Simulation summary

crystal & space group & system & method & remark & result & experiment \\
\hline
monoclinic FeGa$_{6}$CrO$_{12}$ & C2/c & - & r²SCAN+U & - & formation energy from the elements -2.1 eV atom⁻¹ & - \\
ZnAuF3 & Pca21 & - & r²SCAN+rVV10 & - & formation energy from the elements -1.8 eV atom⁻¹ & - \\
hexagonal Mn$_{7}$B$_{3}$ & P6$_{3}$mc & - & r²SCAN & - & G-modulus 82 GPa; elastic modulus 195 GPa & - \\
monoclinic Zn$_{2}$Ti$_{3}$O$_{8}$ & P2$_{1}$/c & (101) slab & r²SCAN & - & surface formation energy 0.8 J/m2 & - \\
triclinic BiNi$_{2}$AlO$_{6}$ & P$\bar{1}$ & - & r²SCAN+U+rVV10 & - & calculated E$_{gap}$ 0.6 eV & - \\
monoclinic La$_{3}$MoO$_{6}$ & P2$_{1}$/m & - & r²SCAN & - & formation energy from the elements -3.2 eV atom⁻¹ & - \\
monoclinic Sc$_{10}$Ti$_{13}$N$_{27}$ & C2/m & - & r²SCAN & - & mean atomic volume 11 Å³ per atom & - \\
rhombohedral ordered Mg$_{2.5}$Zn$_{1.5}$CoNi$_{3}$ & R$\bar{3}$m & - & r²SCAN & - & incompressibility 110 GPa & - \\
orthorhombic Ti$_{5}$As$_{2}$ & Pnma & - & r²SCAN+rVV10 & - & mean atomic volume 16 Å³ per atom & - \\
CaB2O4 & P21 & - & r²SCAN & - & density 3.33 g/cm³; E$_{compound}$ − E$_{competing}$ phases 49 meV/atom; cohesive energy per atom 6.54 eV atom⁻¹ & CaB2O4 (II, Pccn): density 2.885 g/cm³ (high-pressure form made at 12-15 kbar) \\
orthorhombic CoTe2 & Pnnm & - & r²SCAN & - & largest local moment 1.17 μB; net magnetization 0.17 T; absolute spin polarisation at the Fermi level 100 %; E(lowest non-FM order) − E(FM) 86.5 meV per magnetic atom & - \\
SbO2 & Cc & - & G0W0@r²SCAN (with r²SCAN's spin-orbit coupling added) & - & calculated minimum direct band gap (G0W0+SOC) 4.33 eV; calculated E$_{g}$,dir − E$_{g}$ (G0W0+SOC) 0.25 eV & - \\
rhombohedral NaAgNi$_{3}$O$_{8}$ & R$\bar{3}$m & - & r²SCAN+U & - & G-modulus 37 GPa; elastic modulus 93 GPa & - \\
rhombohedral ordered Sr$_{0.5}$Ca$_{0.5}$SiF$_{6}$ & R$\bar{3}$m & - & G0W0 with the Bethe-Salpeter equation (from r²SCAN) & - & calculated G0W0+BSE optical gap 11.64 eV; calculated exciton binding energy E$_{b}$ accounted for in the optical band gap 1.28 eV & - \\
tetragonal Sc$_{2}$Ag$_{3}$Sb$_{3}$ & P4mm & - & r²SCAN+rVV10 & - & density 7.28 g/cm³; E$_{compound}$ − E$_{competing}$ phases 70 meV/atom; cohesive energy per atom 3.79 eV atom⁻¹; DOS at E$_{F}$ 0.37 per eV per atom & - \\
orthorhombic CrNbRuSe$_{6}$ & C222$_{1}$ & - & r²SCAN+rVV10 & the magnetic order is undecided & magnetic moment per atom 0.2 μ_B/atom & - \\